Computed values

SiO2 on (001) silicon, Si dangling bond (backed by three Si, a model of the Pb1 centre) with added S near the interface, Si side of interface 2, d = 0.7 Å by r2SCAN (remark: one site in one model; a lower structure may be missing; the passivant also bonds to other atoms; the same calculation in HSE06 missed its lab check) => transition level above valence band of Si (+1/0) 0.01 eV, transition level above valence band of Si (0/-1) 0.35 eV